Q: What does r2SCAN give for Fe60Co28Zr12 metallic glass (remark: a learned potential made the glass; this method failed its lab check)?
A: The κ_L(300 K) is 0.83 W/(m·K).

Q: What does r2SCAN give for Fe69Ta5B26 metallic glass (remark: a learned potential made the glass; this method failed its lab check)?
A: The κ_L(300 K) is 0.82 W/(m·K).

Q: What does r2SCAN give for Co58Mn9B33 metallic glass (remark: a learned potential made the glass; this method failed its lab check)?
A: The κ_L(300 K) is 0.89 W/(m·K).

Task: estimate the r2SCAN result for Co66Hf16B18 metallic glass (remark: a learned potential made the glass; this method failed its lab check).
Answer: κ_L(300 K) 0.62 W/(m·K)

Q: What does r2SCAN give for Co50Fe21Ta17Nb12 metallic glass (remark: a learned potential made the glass; this method failed its lab check)?
A: The κ_L(300 K) is 0.64 W/(m·K).